* SnGe2SiSe8 [P-4, #81], neutral Si-site vacancy (VSi), 48-atom simulation cell, with respect to the elemental phases: PET-OMat-S (machine-learned potential) defect formation energy 3.28 eV
* Mo2SSeTe2, neutral Te-site vacancy (VTe) (site 2 of 2) in a sheet, 36-atom simulation cell, with respect to the elemental phases: DFT-r2SCAN defect formation energy 2.27 eV
* ordered ScSe0.25S0.75 [P6_3/mmc, #194], neutral S-site vacancy (VS) (site 2 of 2), 48-atom simulation cell, with respect to the elemental phases: DFT-r2SCAN defect formation energy 4.69 eV
* Ti5VC3N3 [Pm, #6], neutral Ti-site vacancy (v_{Ti}) (next to 1 C and 5 N), 24-atom simulation cell, with respect to the elemental phases: DFT-r2SCAN defect formation energy 4.72 eV
* TiAgAl2 [P4mm, #99], neutral Al-site vacancy (VAl) (next to 4 Ag and 8 Al), 32-atom simulation cell, with respect to the elemental phases: SevenNet-0 (machine-learned potential) defect formation energy 0.69 eV
* RaFeTeO6 [P312, #149], neutral Fe self-interstitial (Fe_{i}), 27-atom simulation cell, with respect to the elemental phases: DFT-r2SCAN defect formation energy 0.86 eV
* CdZn3Te4 [P-4m2], neutral H interstitial, 32-atom cell, from the pure elements: DFT-r2SCAN defect formation energy 2.02 eV
* Mo4SSe4Te3 [Cm], neutral Mo-on-Te antisite (site 1 of 3), 24-atom cell, from the pure elements: DFT-r2SCAN (remark: doubtful: it includes the strain energy of another functional's geometry) defect formation energy 3.92 eV
* CsRbK2Cl4 [P2/m, #10], neutral K-site vacancy (VK) (site 2 of 2), 32-atom simulation cell, with respect to the elemental phases: MACE-MPA-0+D3(BJ) (machine-learned potential) defect formation energy 3.63 eV
* Ag2In6Sn [Cm, #8], neutral C interstitial (C_{i}), 27-atom simulation cell, with respect to the elemental phases: DFT-PBEsol defect formation energy 2.88 eV
* NbMoSSe3 [Pmm2, #25], neutral Se on the S site (SeS), 24-atom simulation cell, with respect to the elemental phases: HSE06+D3(BJ) (remark: doubtful: it includes the strain energy of another functional's geometry) defect formation energy 0.34 eV
* Y2Ir3NiAl4 [P-4m2, #115], neutral Ni self-interstitial (Ni_{i}), 30-atom simulation cell, with respect to the elemental phases: r²SCAN+rVV10 (remark: doubtful: it includes the strain energy of another functional's geometry) defect formation energy 1.00 eV